[HSEsol] Al1 Cs1 S1 Te1 (space group Cc): total magnetic moment per atom = 0.00 μ_B/atom
[r²SCAN+U] uranyl chloride (space group C2/m): total magnetic moment per atom = 0.00 μ_B/atom